With r2SCAN meta-GGA, we obtain for MgNi2Cu in I4/mmm a Mg–Ni nearest-neighbor distance of 2.55 Å and a Ni–Cu nearest-neighbor distance of 2.55 Å.
With r²SCAN+rVV10, we obtain for Rb₂PdICl₃ in Amm2 a Pd–Cl nearest-neighbor distance of 2.32 Å, a Pd–I nearest-neighbor distance of 2.60 Å and a Rb–Cl nearest-neighbor distance of 3.30 Å.
With r²SCAN+rVV10, we obtain for YAgTeSe in P2₁ an Ag–Se nearest-neighbor distance of 2.76 Å, an Ag–Te nearest-neighbor distance of 2.81 Å and an Y–Se nearest-neighbor distance of 2.83 Å.
With r²SCAN+rVV10, we obtain for Sr2ZnSbAs in Cmc21 a Zn–As nearest-neighbor distance of 2.59 Å, a Zn–Sb nearest-neighbor distance of 2.87 Å and a Sr–As nearest-neighbor distance of 3.03 Å.
With r2SCAN meta-GGA, we obtain for CuPdRh2O6 in Cmmm a Pd–O nearest-neighbor distance of 1.92 Å, a Rh–O nearest-neighbor distance of 1.95 Å and a Cu–O nearest-neighbor distance of 2.08 Å.
With r²SCAN+rVV10, we obtain for BaAgAsS4 in I-4 an As–S nearest-neighbor distance of 2.18 Å, an Ag–S nearest-neighbor distance of 2.50 Å and a Ba–S nearest-neighbor distance of 3.13 Å.
Calculations on strontium hydride fluoride (SrHF) in Pnma with r2SCAN meta-GGA yield a Sr–F nearest-neighbor distance of 2.50 Å and a Sr–H nearest-neighbor distance of 2.52 Å.
With r2SCAN meta-GGA, we obtain for Na2Cu2PoO6 in C2/m a Cu–O nearest-neighbor distance of 1.95 Å, a Po–O nearest-neighbor distance of 2.04 Å and a Na–O nearest-neighbor distance of 2.27 Å.
With r2SCAN meta-GGA, we obtain for Hf2Ni3Zn2 in R-3m a Ni–Zn nearest-neighbor distance of 2.37 Å and a Hf–Ni nearest-neighbor distance of 2.54 Å.
With r2SCAN meta-GGA, we obtain for Mg₂PdF₈ in C2/m a Pd–F nearest-neighbor distance of 1.91 Å and a Mg–F nearest-neighbor distance of 1.95 Å.
With r2SCAN meta-GGA, we obtain for ScZr₂Sb₂ in P4/mbm a Zr–Sb nearest-neighbor distance of 2.93 Å and a Sc–Sb nearest-neighbor distance of 2.96 Å.
With r2SCAN meta-GGA, we obtain for Ca₂LaSnO in P4/mmm a Ca–O nearest-neighbor distance of 2.43 Å, a La–O nearest-neighbor distance of 2.51 Å and a La–Sn nearest-neighbor distance of 3.44 Å.